Crystal & Case & Method & Remark & Result \\
\hline
HNMe2 adsorbed on hydroxylated α-Al2O3(1-102), with 4.1 terminal OH and 4.1 bridging OH per nm² & adsorbed as the whole molecule, 0.82 per square nanometre & HSE06-D3//r2SCAN+rVV10 & not checked against measurements & Ead (negative values indicate attraction to the surface) -1.62 eV \\
indiffusion of atomic nitrogen at the aluminum/nickel-terminated NiAl(110) surface & weakest-bound N_ads of 4 per cell (5.7 atoms nm⁻²), starting in the first 2.15 Å below the surface and ending 2.15–4.3 Å below it, both at minimum-energy sites, coadsorbates staying on the surface & BEEF-vdW on rescaled rev-vdW-DF2 geometries & not checked against measurements & overall energy barrier without zero-point correction 0.09 eV \\